First-principles data

We ran HSE06 on r2SCAN geometries on an O atom (bonded to 1 In, 1 Ga and 1 Zn; 3.18 Å from the defect) at interstitial H (charge -1; as a hydroxyl; nearest metals Ga at 2.5 Å, Zn at 2.8 Å, In at 2.9 Å, Ga at 3.0 Å and Zn at 3.3 Å) in amorphous phase of In-Ga-Zn-O with 1:1:2 cation stoichiometry (remark: such values missed their lab check; a learned potential made the glass; metals trap two of the electrons, and in HSE06 such forms are almost never as stable as charge +1; includes a lasting rearrangement of the glass) and found that its quadrupole coupling C_Q of ¹⁷O is 4.07 MHz.